{"compound": "freestanding (-111)-oriented monoclinic ZrO2 (P21/c) thin film with a thickness of 6 cation layers", "system": "clean film with 2 Ga on the Zr sublattice and 1 O vacancy per cell (A = 44 Å²), Ga in the center layers", "method": "r²SCAN+rVV10", "remark": "not checked against measurements", "effective coordination number averaged over Ga sites": 4.6, "average bond length around gallium [Å]": 1.935, "mean net atomic charge of Ga from Bader analysis [e]": 1.94, "d_min(Ga–Ga) [Å]": 3.47, "smallest separation between gallium and a vacant oxygen site [Å]": 2.21, "average change in host bond vectors far from the dopant sites [Å]": 0.07}